Computed values

crystal & symmetry & method & remark & result \\
\hline
Nb$_3$Cr$_3$Ga$_2$ & R32 & DFT-PBE & doubtful: it includes the strain energy of another functional's geometry & energy of mixing from Cr3Ga and Nb3Ga in the Pm-3n structure 69.83 meV/atom \\
InGaN2 & Cm & DFT-PBE & - & bulk modulus 142 GPa \\